Simulation summary

Q: What does DFT-r2SCAN give for Hg on a lattice site in cubic diamond (C) (net spin 2 μB at charge 0 and 1 μB at charge -1) (remark: the spin is unsure; such values missed their lab check)?
A: The reorganisation energy λ for q = 0, starting at the q = -1 equilibrium geometry is 0.12 eV, the Huang–Rhys factor on the q = 0 potential energy surface, starting from the q = -1 structure is 3.3, the effective phonon energy ħΩ in charge state 0, along the 0/-1 configuration coordinate is 37 meV, the reorganisation energy λ for q = -1, starting at the q = 0 equilibrium geometry is 0.12 eV, the Huang–Rhys factor on the q = -1 potential energy surface, starting from the q = 0 structure is 3.2 and the effective phonon energy ħΩ in charge state -1, along the 0/-1 configuration coordinate is 37 meV.

Q: What does HSE06+rVV10 on r²SCAN+rVV10 geometries give for single Nb atom on suspended graphene with a hexavacancy (one C6 ring missing) whose 6 rim atoms are each saturated with one F (remark: the same calculation in r2SCAN+rVV10 missed its lab check)?
A: The energy of the transition state for crossing the sheet, with the free atom as zero is -0.94 eV and the transition-state energy of through-layer migration, adatom on the pristine layer as reference is 0.26 eV.

Task: estimate the rev-vdW-DF2 result for C6* (chain) → CCCC* + C2* on Al-terminated RuAl(100) (chain-C6: a chain of bare carbon atoms).
Answer: d_TS(C–C) of the breaking bond 1.93 angstrom, ν‡ (magnitude of the imaginary frequency, fixed slab) 362 1/cm, total net Bader charge of the adsorbed species in the TS geometry -4.89 e and zero-point energy correction to the forward activation energy -0.11 eV

Q: What does rev-vdW-DF2//r²SCAN+rVV10 give for the reaction Mo(NtBu)2(NMe2)2 → MoC12H30N4* (in which the surface's N-Si bond parts; Mo(NtBu)2(NMe2)2 = bis(tert-butylimido)bis(dimethylamido)molybdenum) on amorphous Si₃N₄ with 4.3×10¹⁴ cm⁻² NH₂ and 4.3×10¹⁴ cm⁻² NH (2.33 nm² cell) (remark: r2SCAN+rVV10 missed its lab check on barriers; its edge-sharing tetrahedra may be unusually reactive; one patch of a glass that a learned potential made; the slab has a lower form)?
A: The ΔE‡ (from the adsorbed state) is 1.35 eV and the energy of the transition state with respect to the separated reactants is 0.42 eV.

Task: estimate the ωB97X-D3(BJ) result for the gas-phase reaction Mo(CO)5 + Si(OH)(CH3)(OSiH3)2 → MoH(OSi(CH3)(OSiH3)2)(CO)5 (second reactant: a molecular model of a silanol beside a methyl; surface modeled: a low-k organosilicate) (remark: the product's new H bridges the metal and a ligand's carbon).
Answer: distance in the product between the formerly bonded H and O atoms 2.59 angstrom, Mayer bond index for the cleaved H-O bond in the product 0.02, d(Mo–H) of the new bond in the product 1.79 angstrom, Mayer bond order of the product's new molybdenum–hydrogen bond 0.52, d(Mo–O) of the new bond in the product 2.07 angstrom and Mayer bond order of the product's new molybdenum–oxygen bond 0.62

Task: estimate the LDA + Kubo-Greenwood on PBEsol geometries result for random vacancies on the Ta sublattice of TaN (space group Fm-3m, no. 225) (2.9 per 100 lattice sites, or 6% of the Ta sites, atoms at rest, averaged over directions) (remark: not checked against measurements; over 15% unsure, as the sampled cells differ; may be somewhat high, as the method gives the perfect crystal a resistivity too; the perfect host distorts too; part may come from the host's own distortion).
Answer: ρ_0 60.2 uOhm cm and ρ_res/c (c = defect concentration) 21 μΩ cm per % of sites

Task: estimate the DD-r²SCAN result for O-site F adjacent to an O vacancy defect in monoclinic HfO₂ (on the O site with 4 Hf neighbours at a mean 2.20 Å and the O site with 3 Hf neighbours at a mean 2.08 Å, net spin 0 μB at charge -1 and 1 μB at charge -2).
Answer: mass-weighted displacement ΔQ between charge states -1 and -2 2.67 amu^½ Å and maximum displacement of any atom between the q = -1 and q = -2 geometries 0.16 angstrom

Q: What does PBE0-D4//rev-vdW-DF2 give for solid Pt(C9H5F5NO)2 (C9H5F5NO has SMILES [O-]C(=Cc1ccccn1)C(F)(F)C(F)(F)F) (molecular crystal, space group P21/c, 2 formula units per primitive cell, hypothetical packing copied from the Pd analogue) (remark: the same calculation in rev-vdW-DF2 missed its lab check on differences between like compounds)?
A: The E_sub (no ZPE or thermal corrections) is 149.2 kJ mol⁻¹, the sublimation enthalpy at 298 K, estimated as the static lattice energy magnitude minus 2RT is 144.2 kJ mol⁻¹ and the D4 London dispersion contribution to the sublimation energy (no vibrations) is 169.5 kJ mol⁻¹.